Fe₁₁Si₅ [Pm3̄m, #221], Ge_Si (site 2 of 3), 1 in 10
functional: LDA
remark: doubtful: the average over energy may be far from the value at the Fermi level itself, and can even change the other way
spin polarisation near the Fermi level: 23.19 %